[r²SCAN+rVV10] bilayer of α-In2Se3-type Ga2Te3 (fourfold side down) on α-In2Se3-type Ga2Te3 (fourfold side up) in AcBbA AcCbA stacking, site order: bottom to top, uppercase = anion (remark: not checked against measurements; a layer's own planes slip at some shifts, so it may keep its form only by symmetry): energy relative to AcBbA BaAcB stacking = 87.21 meV per unit cell, vertical distance between the nearest atomic planes of adjacent layers = 4.324 angstrom